Calculated properties

- ilmenite-type MgGeO₃ [R3̄, no. 148]: r2SCANh electronic dielectric constant 3.28, frequency of the lowest-lying optic mode at the zone centre 209 cm^-1, highest zone-centre phonon wavenumber with the longitudinal-optical (LO) correction 774 cm^-1
- monoclinic ScCuAs₂O₇ [C2, no. 5]: r2SCAN electronic dielectric constant 4.21, frequency of the lowest-lying optic mode at the zone centre 41 cm^-1, highest zone-centre phonon wavenumber with the longitudinal-optical (LO) correction 987 cm^-1, lowest polar phonon frequency 41 cm^-1, birefringence Δn at zero frequency 1.15
- trigonal ZrS₂ [P3̄m1, no. 164]: HSE06+D3 electronic dielectric constant 8.02, frequency of the lowest-lying optic mode at the zone centre 173 cm^-1, highest zone-centre phonon wavenumber with the longitudinal-optical (LO) correction 370 cm^-1 [observed: electronic permittivity 9.23 (CdI2 type, in the basal plane, 298 K, infrared reflectance)]
- monoclinic HfSi₂O₆ [C2/c, no. 15]: HSE06 electronic dielectric constant 2.82, frequency of the lowest-lying optic mode at the zone centre 97 cm^-1, highest zone-centre phonon wavenumber with the longitudinal-optical (LO) correction 1200 cm^-1